Ru2OsP12 in P1 by r2SCAN → density 5.428 g cm⁻³, nearest-neighbor distance averaged over all atoms 2.208 Å, lattice parameter along the a axis 4.726 Å, b-axis length 7.168 Å, c lattice constant 7.551 Å, average nearest-neighbor distance around Os (CN = 6) 2.379 Å